formula  symmetry  method  remark  magnetic moment [μ_B/atom]
B8 barium oxide  -  r²SCAN0  -  0.00
Al28SiC20  R-3, no. 148  DFT-r2SCAN  -  0.00
CsW2ReTe3  P21/m, no. 11  r²SCAN+rVV10  -  0.00
Ni40IrTe32  Pm, no. 6  DFT-r2SCAN  the magnetic order is undecided  0.00
NaAlGeSe4  I-4  r²SCAN+rVV10  -  0.00
Fe4CoGa2  R-3m, no. 166  DFT-r2SCAN  -  1.63
Hf4TaN5  I4/m, no. 87  DFT-r2SCAN  -  0.00
TbCoSi3  I4mm  DFT-r2SCAN  4f moments left out  0.00
Rb2MgS2  Ibam, no. 72  r²SCAN+rVV10  -  0.00
Mg2Pt3O8  R-3m, no. 166  B3LYP  -  0.00
Hf16Ti7IrO47F  Amm2, no. 38  r²SCANh  -  0.00
NaTlCu12Al16Th2O48  F23, no. 196  DFT-r2SCAN  -  0.00
Zr2Al2SiTe  Cmcm  r²SCAN+rVV10  -  0.00
Lu2Cr3O12  Pbcn, no. 60  DFT-r2SCAN  -  0.00
TiNbRu2  Fm-3m, no. 225  DFT-r2SCAN  -  0.00
YCu8  R-3m, no. 166  DFT-r2SCAN  -  0.00
CsTa6W3Si18N36  P-6m2, no. 187  DFT-r2SCAN  the magnetic order is undecided  0.02
Be3WN4  Pmn21, no. 31  DFT-r2SCAN  -  0.00
Y10Ga2TeS7  Pm  DFT-PBEsol  -  0.00
Pd2Pt5Hg2Bi4Te2  R-3m  DFT-r2SCAN  -  0.00
Fe2AlV3O12  Cmcm, no. 63  r²SCAN+U  -  0.00
Mg8Al11Sn8As27  I-4, no. 82  r²SCAN+rVV10  -  0.00
Na10LiAl11O22  Cm  DFT-r2SCAN  -  0.00
Ca3PbSe4  I4/mmm  r²SCAN+rVV10  -  0.00
Y2NiRhSi2  Pmc21, no. 26  DFT-r2SCAN  -  0.00
Ti4SnO10  P-1, no. 2  r²SCANh  -  0.00
Zr3Ir4Si4  Immm, no. 71  DFT-r2SCAN  -  0.00
KPt3Ga4  P4/mmm  r²SCAN+rVV10  -  0.00
Y7ScO12  C2/c, no. 15  DFT-r2SCAN  -  0.00
KCaAu2As2  P-3m1  DFT-r2SCAN  -  0.00
FeReO5  Cc  r²SCAN+U+rVV10  -  0.00
CsAg2PSe3S  Ama2, no. 40  DFT-r2SCAN  -  0.00